Calculated properties

Within optB86b-vdW, the MoHf (010) surface [Cmmm] (12.3 Å film) is found to have a D(E) averaged from about 0.2 eV below to about 0.2 eV above EF of 1.026 states/eV per atom.